Q: What does r2SCAN+D3(BJ) give for a neutral Ga vacancy (site 1 of 3) in In5Ga3Se5S3 (P3m1) (48-atom cell)?
A: The mean outward shift of the defect site's first shell of neighbours is -0.485 Å and the largest shift of a host atom is 1.210 Å.

Task: estimate the DFT-r2SCAN result for neutral V(Mn) (site 2 of 5) in Mn14FeCo (P4/mmm) (32 atoms/cell) (remark: doubtful: the cell may not be fully relaxed).
Answer: mean outward shift of the defect site's first shell of neighbours 0.003 Å and largest shift of a host atom 0.060 Å

Q: What does DFT-HSE06 give for a neutral O vacancy (4-fold site) in ZnTiO3 (P-1) (30-atom cell)?
A: The mean outward shift of the defect site's first shell of neighbours is -0.139 Å and the largest shift of a host atom is 0.695 Å.

Task: estimate the DFT-HSE06 result for neutral S(Se) in Ba2Cu2SSe2 (C2/m) (28 atoms/cell).
Answer: mean outward shift of the defect site's first shell of neighbours -0.111 Å and largest shift of a host atom 0.132 Å

Task: estimate the r2SCAN+D3(BJ) result for neutral V(S) in Hf3SSe3Te2 (P3m1) (36 atoms/cell).
Answer: mean outward shift of the defect site's first shell of neighbours 0.045 Å and largest shift of a host atom 0.045 Å

Q: What does DFT-r2SCAN give for neutral V(Cl) (site 1 of 2) in Zr6CoCl15 (Im-3m) (44 atoms/cell)?
A: The mean outward shift of the defect site's first shell of neighbours is 0.098 Å and the largest shift of a host atom is 0.098 Å.

Task: estimate the DFT-r2SCAN result for neutral Ru(Si) in Sc3Ru4Si (P4/mmm) (32 atoms/cell).
Answer: mean outward shift of the defect site's first shell of neighbours 0.046 Å and largest shift of a host atom 0.046 Å

Q: What does DFT-r2SCAN give for neutral Nb(Ta) in Li2TaNbO6 (Pmm2) (40 atoms/cell)?
A: The mean outward shift of the defect site's first shell of neighbours is 0.001 Å and the largest shift of a host atom is 0.013 Å.

Task: estimate the DFT-PBEsol result for a neutral N vacancy (3-fold site) in LiSr2Fe2N3 (C2/c) (32-atom cell).
Answer: mean outward shift of the defect site's first shell of neighbours 0.085 Å and largest shift of a host atom 0.149 Å

Q: What does DFT-r2SCAN give for a neutral Cu-on-P antisite in YCuP (P63/mmc) (24-atom cell)?
A: The mean outward shift of the defect site's first shell of neighbours is 0.064 Å and the largest shift of a host atom is 0.064 Å.

Task: estimate the DFT-r2SCAN result for neutral Vac(Si) (next to 3 Ge, 4 Mo, 2 Si and 1 V) in VMo3Ge5Si3 (Pm) (24 atoms/cell).
Answer: mean outward shift of the defect site's first shell of neighbours 0.016 Å and largest shift of a host atom 0.083 Å

Q: What does DFT-r2SCAN give for neutral V(Zr) in ZrSnS3Se (C2/m) (24 atoms/cell)?
A: The mean outward shift of the defect site's first shell of neighbours is -0.274 Å and the largest shift of a host atom is 1.028 Å.